Within RPBE on r2SCAN geometries, dissolved Os in Pd2Si [P-62m] (rich limits set by the pure elements or spontaneous vacancies, ignoring other compounds) (remark: the same calculation in r2SCAN missed its lab check) is found to have an equilibrium activation energy for diffusion by the Pd vacancy mechanism, relative to its most stable site (Pd-rich limit) of 2.74 eV and an equilibrium activation energy Q for diffusion via Pd vacancies in the Si-rich limit, measured from its lowest-energy site of 1.75 eV.